PBEsol+D3 run on In2GaAs3 in I-4m2, (100) surface, 4.2 Å film finished: computed smallest direct gap = 1.345 eV
HSE06@PBE run on Cs₂PtBr₆, slab model of the (110) surface, ca. 8 Å thick, in the ordered crystal's own setting, outermost Br sites occupied by Cl finished: computed smallest direct gap = 2.857 eV